Calculated properties

ReTc₂Se₄ (P1); r²SCAN; 5d-projected electron count per Re site in the occupied bands: 5.6; rhenium 5d band centre (filled states only, Fermi level at zero): -4.25 eV; 4d-projected electron count per Tc site in the occupied bands: 5.9; technetium 4d band centre (filled states only, Fermi level at zero): -3.85 eV; 4p-projected electron count per Se site in the occupied bands: 4.3; selenium 4p band centre (filled states only, Fermi level at zero): -4.48 eV
SnSbTe₂ (P4/mmm); r2SCAN+rVV10; 5s-projected electron count per Sn site in the occupied bands: 1.9; tin 5s band centre (filled states only, Fermi level at zero): -6.81 eV; 5p-projected electron count per Sn site in the occupied bands: 2.0; 5s-projected electron count per Sb site in the occupied bands: 1.9; antimony 5s band centre (filled states only, Fermi level at zero): -9.18 eV; 5p-projected electron count per Sb site in the occupied bands: 3.0
RuRh₂IrGa₄ (R-3m); r²SCAN; 4s-projected electron count per Ga site in the occupied bands: 1.0; gallium 4s band centre (filled states only, Fermi level at zero): -8.15 eV; 4p-projected electron count per Ga site in the occupied bands: 2.1; gallium 4p band centre (filled states only, Fermi level at zero): -4.81 eV
La₂Pd₄Ga₃ (Cmce); r²SCAN; 4s-projected electron count per Ga site in the occupied bands: 1.2; gallium 4s band centre (filled states only, Fermi level at zero): -6.62 eV; 4p-projected electron count per Ga site in the occupied bands: 2.1; gallium 4p band centre (filled states only, Fermi level at zero): -2.82 eV
Ca₄PdAu₂ (R-3m); r²SCAN; 4d-projected electron count per Pd site in the occupied bands: 9.7; palladium 4d band centre (filled states only, Fermi level at zero): -2.83 eV; 5d-projected electron count per Au site in the occupied bands: 9.8; gold 5d band centre (filled states only, Fermi level at zero): -4.98 eV
CsK₂TaPo₄ (I-42m); r2SCAN+rVV10; 5p-projected electron count per Cs site in the occupied bands: 6.0; cesium 5p band centre (filled states only, valence band top at zero): -8.70 eV; 3p-projected electron count per K site in the occupied bands: 6.0; potassium 3p band centre (filled states only, valence band top at zero): -14.27 eV; 5d-projected electron count per Ta site in the occupied bands: 3.7; tantalum 5d band centre (filled states only, valence band top at zero): -1.88 eV
Ba₂Rh₂Ga₃ (C2/m); r²SCAN; 4p-projected electron count per Ga site in the occupied bands: 2.3; gallium 4p band centre (filled states only, Fermi level at zero): -2.81 eV
YCuZnAl (F-43m); r²SCAN; 3p-projected electron count per Al site in the occupied bands: 2.8; aluminum 3p band centre (filled states only, Fermi level at zero): -3.05 eV
Sc₂HfAl₉ (P4/mmm); r²SCAN; 3d-projected electron count per Sc site in the occupied bands: 2.2; scandium 3d band centre (filled states only, Fermi level at zero): -2.19 eV; 5d-projected electron count per Hf site in the occupied bands: 3.6; hafnium 5d band centre (filled states only, Fermi level at zero): -2.86 eV; 3p-projected electron count per Al site in the occupied bands: 2.2; aluminum 3p band centre (filled states only, Fermi level at zero): -3.86 eV
HoNi₂P₂ (I4/mmm); r²SCAN; 5d-projected electron count per Ho site in the occupied bands: 2.4; holmium 5d band centre (filled states only, Fermi level at zero): -3.94 eV; 3d-projected electron count per Ni site in the occupied bands: 8.9; nickel 3d band centre (filled states only, Fermi level at zero): -2.57 eV; 3p-projected electron count per P site in the occupied bands: 3.7; phosphorus 3p band centre (filled states only, Fermi level at zero): -5.43 eV
YHfZr2P4 (P2/m); r²SCAN; 4d-projected electron count per Y site in the occupied bands: 2.2; 5d-projected electron count per Hf site in the occupied bands: 3.0; 4d-projected electron count per Zr site in the occupied bands: 3.0; zirconium 4d band centre (filled states only, Fermi level at zero): -3.48 eV; 3p-projected electron count per P site in the occupied bands: 3.8; phosphorus 3p band centre (filled states only, Fermi level at zero): -3.94 eV
TbRhO₃ (Pnma); r²SCAN; 5d-projected electron count per Tb site in the occupied bands: 1.2; terbium 5d band centre (filled states only, valence band top at zero): -4.55 eV; 4d-projected electron count per Rh site in the occupied bands: 7.3; rhodium 4d band centre (filled states only, valence band top at zero): -2.72 eV; 2p-projected electron count per O site in the occupied bands: 4.9; oxygen 2p band centre (filled states only, valence band top at zero): -4.10 eV
LaNi3Zn2 (P6/mmm); r²SCAN; 5d-projected electron count per La site in the occupied bands: 2.6; lanthanum 5d band centre (filled states only, Fermi level at zero): -2.82 eV; 4f-projected electron count per La site in the occupied bands: 0.2; lanthanum 4f band centre (filled states only, Fermi level at zero): -1.83 eV; 3d-projected electron count per Ni site in the occupied bands: 9.0; nickel 3d band centre (filled states only, Fermi level at zero): -1.78 eV
C₁₆H₁₆NO₂Ru (P-1); r2SCAN+rVV10; 2p-projected electron count per C site in the occupied bands: 2.8; carbon 2p band centre (filled states only, valence band top at zero): -5.41 eV; 2p-projected electron count per O site in the occupied bands: 4.5; oxygen 2p band centre (filled states only, valence band top at zero): -6.12 eV
K₃Ac₂BiO₆ (C2/m); r²SCAN; 6d-projected electron count per Ac site in the occupied bands: 1.1; actinium 6d band centre (filled states only, valence band top at zero): -2.02 eV; 5f-projected electron count per Ac site in the occupied bands: 0.5; actinium 5f band centre (filled states only, valence band top at zero): -1.53 eV; 2p-projected electron count per O site in the occupied bands: 4.9; oxygen 2p band centre (filled states only, valence band top at zero): -1.48 eV
C₁₃H₁₉BO₃ (P-1); r2SCAN+rVV10; 2p-projected electron count per O site in the occupied bands: 4.6; oxygen 2p band centre (filled states only, valence band top at zero): -3.89 eV
KTl2MnCl6 (P-1); r2SCAN+U+rVV10; 3p-projected electron count per K site in the occupied bands: 6.0; potassium 3p band centre (filled states only, valence band top at zero): -11.87 eV; 6s-projected electron count per Tl site in the occupied bands: 1.9; thallium 6s band centre (filled states only, valence band top at zero): -2.96 eV; 6p-projected electron count per Tl site in the occupied bands: 0.7; 3d-projected electron count per Mn site in the occupied bands: 5.0
Mg6Zn5Sn (Immm); r²SCAN; 3d-projected electron count per Zn site in the occupied bands: 10; zinc 3d band centre (filled states only, Fermi level at zero): -7.59 eV; 5s-projected electron count per Sn site in the occupied bands: 1.8; tin 5s band centre (filled states only, Fermi level at zero): -7.62 eV; 5p-projected electron count per Sn site in the occupied bands: 4.1; tin 5p band centre (filled states only, Fermi level at zero): -3.12 eV
K₂NaScI₆ (R3); r2SCAN+rVV10; 3p-projected electron count per K site in the occupied bands: 6.0; potassium 3p band centre (filled states only, valence band top at zero): -12.80 eV; 3d-projected electron count per Sc site in the occupied bands: 1.6; 5p-projected electron count per I site in the occupied bands: 5.5; iodine 5p band centre (filled states only, valence band top at zero): -1.21 eV
Ta6CrGa2 (P-62m); r²SCAN; 4p-projected electron count per Ga site in the occupied bands: 2.5; gallium 4p band centre (filled states only, Fermi level at zero): -3.04 eV
NiPd₂Cu₂ (C2/m); r²SCAN; 3d-projected electron count per Ni site in the occupied bands: 8.8; nickel 3d band centre (filled states only, Fermi level at zero): -1.76 eV; 4d-projected electron count per Pd site in the occupied bands: 9.4; palladium 4d band centre (filled states only, Fermi level at zero): -3.02 eV; 3d-projected electron count per Cu site in the occupied bands: 9.8; copper 3d band centre (filled states only, Fermi level at zero): -2.46 eV
La3IrTe2 (Fddd); r2SCAN+rVV10; 5s-projected electron count per Te site in the occupied bands: 1.6; tellurium 5s band centre (filled states only, Fermi level at zero): -11.63 eV; 5p-projected electron count per Te site in the occupied bands: 4.5; tellurium 5p band centre (filled states only, Fermi level at zero): -3.30 eV
K₂BaPuF₈ (I-4m2); r2SCAN+U; 5f-projected electron count per Pu site in the occupied bands: 4.6; plutonium 5f band centre (filled states only, valence band top at zero): -1.05 eV; 2p-projected electron count per F site in the occupied bands: 5.6; fluorine 2p band centre (filled states only, valence band top at zero): -2.31 eV
TiCuIn₂ (P4/mmm); r²SCAN; 3d-projected electron count per Ti site in the occupied bands: 3.0; titanium 3d band centre (filled states only, Fermi level at zero): -1.36 eV; 3d-projected electron count per Cu site in the occupied bands: 9.7; copper 3d band centre (filled states only, Fermi level at zero): -2.97 eV; 5s-projected electron count per In site in the occupied bands: 1.1; indium 5s band centre (filled states only, Fermi level at zero): -6.12 eV